Calculated properties

GeSi3 [P-4m2], Ti on Si's site, an ordered alloy, on the 2g site with 2 Si + 2 Ge neighbours at a mean 2.38 Å, with the pure elements as reservoirs / rev-vdW-DF2 with HSE06 band edges (remark: not checked against measurements) / formation energy for E$_F$ in the middle of the band gap: 1.95 eV / most stable charge state with the Fermi level at midgap: 0.00 e
2H-WSe$_2$, Re$_\text{W}$ center, with the pure elements as reservoirs / rev-vdW-DF2 with HSE06 band edges (remark: not checked against measurements) / formation energy for E$_F$ in the middle of the band gap: 1.15 eV / most stable charge state with the Fermi level at midgap: 1 e
amorphous InGaZnO$_4$ bearing 6.9 OH groups per square nanometer, O atom (bonded to O, and to O of the surface) of intact adsorbed O3, coverage 0.86 per nm² / HSE06 ΔSCF on r²SCAN+rVV10 geometries (remark: its lab check passed, but had no case like this; one small patch, and a learned potential made the glass; the surface is metastable, as it has a lower form; a bond of the surface opens; less sure, as electrons probably drifted into a level that the hole pulls down) / O 1s core-level binding energy (CLBE, from the surface's pre-adsorption vacuum level, aligned to one measured peak): 539.45 eV / ΔBE(O 1s) vs. the substrate peak: 4.92 eV
monoclinic HfO2 [P21/c], Se on O's site, charge +2, on the O site with 3 Hf at 2.04 to 2.14 Å, atom: O with 1 Se at 1.92 Å and 3 Hf at 2.13 to 2.25 Å, 1.9 Å from the defect / r²SCAN ΔSCF (remark: such values missed their lab check) / O 1s BE shift referenced to the same crystallographic site in the pristine host: 1.59 eV / O 1s core-level binding energy shift relative to the average over O sites in the perfect crystal: 1.35 eV / initial-state O 1s binding-energy shift with respect to the corresponding site in the pristine crystal: 2.08 eV / final-state term of the O 1s CLS (referenced to the equivalent site in the defect-free bulk): -0.49 eV
asymmetric 24° (-2 -8 10 5)/(-11 5 6 3) grain boundary in hcp Ru / r2SCAN / largest interstitial void radius (void center to nearest nucleus): 2.10 angstrom
XeF$_2$ adsorbed on the hydroxylated (0001) surface of α-Al$_2$O$_3$, with 15.3 bridging OH groups per nm², coverage 0.73 per nm², intact / rev-vdW-DF2//r²SCAN+rVV10 (remark: not checked against measurements) / adsorption energy (negative if bound): -0.49 eV
Langmuir–Hinshelwood step TaI* + H* → Ta* + HI* on Al-terminated Al$_3$Ta(110) / rev-vdW-DF2 (remark: this method puts whole depositions too far uphill) / reaction energy for separately adsorbed reactants and products: 2.05 eV
the gas-phase protolysis Co(CH2CHCH2)(CO)3 + CH3OH → Co(CH3O)(CO)3 + CH3CHCH2 / CCSD(T)//ωB97X-D3(BJ) (remark: the same calculation in ωB97M-V missed its lab check on transition metals' reaction enthalpies; a large T1 diagnostic) / enthalpy of reaction at 298 K: 93.0 kJ mol⁻¹
monoclinic ZrO2 [P21/c], Cu on Zr's site, charge +1, spin 1, about C1 symmetry, nucleus: O with 3 Zr at 2.04 to 2.19 Å, 2.85 Å from the atom with the most spin / r²SCAN on HSE06 geometries (remark: a lower, rearranged state exists; in a test radical the isotropic part was over 25% off the all-electron value) / ¹⁷O A$_{iso}$: -2.94 MHz / ¹⁷O dipolar hyperfine coupling T (A∥ = a$_{iso}$ + 2T): -3.12 MHz
bare CoSi2(111), ending in a Si-Co-Si trilayer, surface Co atom (bonded to 7 Si, and to S of the adsorbate; 0.2 Å below the adsorbate-free surface's top heavy atom) beside intact adsorbed SOCl2, coverage 0.91 per nm² / PBEsol ΔSCF on r²SCAN+rVV10 geometries (remark: its lab check passed, but had no case like this; at best metastable, as a reacted form is lower) / ΔBE(Co 2p3/2) vs. the substrate peak: 0.11 eV
amorphous Ga$_2$O$_3$, Ga atom (bonded to 4 O; 3.61 Å from the defect) at an O vacancy holding one H (charge +1; as H on metal; the missing O was bonded to 3 Ga; nearest metals Ga at 1.8 Å, Ga at 1.9 Å, Ga at 2.4 Å, Ga at 3.3 Å and Ga at 3.6 Å) / LAK on r²SCAN geometries (remark: such values missed their lab check; a learned potential made the glass) / ⁷¹Ga C_Q: -21.7 MHz
the reaction RhF6* + H* → RhF5* + HF* on Al/Rh-terminated RhAl(110) / optB88-vdW//rev-vdW-DF2 (remark: this method puts whole depositions too far uphill) / reaction energy for separately adsorbed reactants and products: -2.33 eV
gaseous Y(tBu)Cl2, name: (tert-butyl)dichloroyttrium / binary-encounter-Bethe (BEB) theory on Hartree-Fock orbitals with an ωB97M-V threshold (remark: not checked against measurements; Hartree-Fock's electronic state may differ from DFT's) / Maxwellian-averaged ionization rate coefficient at an electron temperature of 2 eV: 6.5e-16 m³/s / Maxwellian-averaged ionization rate coefficient at an electron temperature of 3 eV: 4.7e-15 m³/s / Maxwellian-averaged ionization rate coefficient at an electron temperature of 5 eV: 2.9e-14 m³/s / Maxwellian-averaged ionization rate coefficient at an electron temperature of 10 eV: 1.5e-13 m³/s
gas-phase dissociative ionization e⁻ + Mg(iPr)Cl → MgCl⁺ + iPr + 2 e⁻ / CCSD(T)//ωB97X-D3(BJ) (remark: not checked against measurements) / thermochemical threshold at 0 K: 9.94 eV
amorphous SiO$_2$ surface bearing 4.1 OH groups per nm², reaction C6H4N3* + H2O → benzotriazole + OH* at a full inhibitor layer of benzotriazole (bound by benzotriazole + OH* → C6H4N3* + H2O; 2.1 per nm²), 1.45 nm² cell / ωB97M-V//r²SCAN+rVV10 (remark: r2SCAN+rVV10 missed its lab check on layers' densities and losses; one patch of a glass that a learned potential made; the slab has a lower form) / adsorbed-product state energy with respect to the isolated reactants: -1.03 eV / reaction energy including product desorption, relative to the separated reactants: -0.21 eV / desorption energy of the gaseous by-product: 0.82 eV
a free-standing (110) film of 8 cation layers cut from polar orthorhombic (Pca21) Hf0.5Zr0.5O2, polar axis c, Hf and Zr in alternate planes, with 1 × (O replaced by 2 F) on each face per 37 Å² cell / r²SCAN+rVV10 (remark: not checked against measurements) / separation of cation layers 1 and 2 (layer 1 outermost, mean of the two faces): 1.477 angstrom / separation of cation layers 2 and 3 (layer 1 outermost, mean of the two faces): 2.117 angstrom / separation of cation layers 3 and 4 (layer 1 outermost, mean of the two faces): 1.556 angstrom / separation of cation layers 4 and 5 (layer 1 outermost, mean of the two faces): 2.072 angstrom
3C-SiC [F-43m], La$_\text{Si}$ center, in the growth that favours it most, with chemical potentials relative to the elements of -1.03 eV for La and -0.58 eV for Si / r²SCAN with HSE06 band edges (remark: a lower state may be missing; not converged with the cell's size; not checked against measurements) / defect formation energy ΔH$_D$,q (q = +1, E$_F$ = E$_V$): 5.96 eV
ScCl_ad → Sc_ad + Cl_ad on Al$_3$Sc (111) (Al/Sc termination) / harmonic transition-state theory on RPBE//rev-vdW-DF2 (remark: the saddle has no imaginary mode on a rigid slab) / 200 °C forward rate constant, log10(k/s⁻¹): 1.3 / 300 °C forward rate constant, log10(k/s⁻¹): 3.3 / 400 °C forward rate constant, log10(k/s⁻¹): 4.7 / 300 °C reverse rate constant per site at unit coverages, log10(k/s⁻¹): 12.5
pristine W(110), Cl atom (bonded to 3 W of the surface; one of 3 alike) of reacted MoCl5 (split into Cl2Mo (on W) and 3 × Cl (on W)), coverage 0.88 per nm² / r²SCAN ΔSCF on r²SCAN+rVV10 geometries (remark: not checked against measurements; other products may be lower) / Cl 2p3/2 BE shift (after adding the work function of the surface without adsorbates, reference: Cl attached to H in HCl vapor): -3.02 eV / Cl 2p3/2 BE shift, initial-state part (adsorbate-free surface WF added, reference: Cl bonded to H in gas-phase HCl): 1.38 eV / final-state term of ΔBE(Cl 2p3/2) vs. Cl bonded to H in gas-phase HCl, after adding the work function Φ of the adsorbate-free surface: -4.40 eV
Si [Fd-3m], cleavage through a sheet of In on Si sites in the (100) plane, 1.69 In per nm² or 1 per 4 primitive cells of the plane, neutral cell, cut between atomic planes 1.36 Å apart / PBEsol on rescaled r²SCAN geometries (remark: not checked against measurements; may be of another magnetic state) / change in rigid work of separation per In atom relative to the pure crystal: -1.89 eV / ideal cleavage strength (rigid separation, estimated at the opening where the r2SCAN stress peaks): 26.7 GPa / peak traction change Δσ$_{max}$/σ$_{max}$,0 relative to the pure crystal (estimated at the r²SCAN peak opening): -11.3 %
SiO$_2$/Si$_3$N$_4$ stack, Si atom (bonded to 4 N at 1.66 to 1.74 Å; 3.1 Å from the defect's centre; 6.8 Å into the amorphous Si3N4 from the interface) at an N vacancy (charge -3; 4.6 Å into the amorphous Si3N4 from the interface) in a stack / HSE06 ΔSCF (remark: atoms' shifts narrowly missed their lab check; one small model of the interface; atoms move off their sites; the frozen core made Si's shifts 12% too large in test molecules) / defect-induced shift in the Si 2p binding energy of the same atom: -3.05 eV
the aqueous cleavage of the Nb-N bond of NbO(OH)2-NHNbO(OH)2 (a cluster model of the oxidised surface of a nitride of Nb) by water, 3 further explicit waters, in pure water, hydrolysis / r²SCAN-D4/SMD//B3LYP-D4 (remark: this method missed its lab check; the metal has fewer neighbors than in many solids, so may react far more easily than its film; the metal may hold too few waters; ωB97M-V's barriers on metals are below measured ones; forms with a further bridge, which can be much lower, were left out) / ΔG‡(25 °C, largest rise from reactants or any earlier minimum): 25.0 kJ mol⁻¹ / base-10 logarithm of the per-bond Eyring rate (s⁻¹) in neat water at 25 °C: 8.4
Ru_Al at the Σ5 (210)[001] STGB of CsCl-type RuAl, one antisite atom per 1.19 nm² / PBEsol (remark: not checked against measurements) / ΔE$_{seg}$ for the lowest-energy segregation site, bulk RuAl substitutional reference (negative = attractive): -0.83 eV
cubic Cu [Fm-3m], pair of substitutional tantalum (replacing copper) and interstitial boron atoms, 108-site supercell / r2SCAN / distance between the tantalum and boron atoms in the most energetically favorable arrangement found: 2.44 angstrom